gaseous Sn(SiH3)4, name: tetrakis(silyl)tin by ωB97X-D3(BJ) → Sn(center)–Si(ligand) distance 2.529 Å, smallest silicon–tin–silicon angle 109 °, maximum Si-Sn-Si angle 110 °